* monoclinic zirconium dioxide, Nb dopant on a Zr site (Nb_Zr), charge 0, spin 1/2, about C1 symmetry, nucleus: Zr with 7 O at 2.05 to 2.28 Å, 3.43 Å from the atom with the most spin: DFT-HSE06 (remark: not checked against measurements) quadrupole coupling eQVzz/h of ⁹¹Zr -23.3 MHz, field-gradient asymmetry η 0.10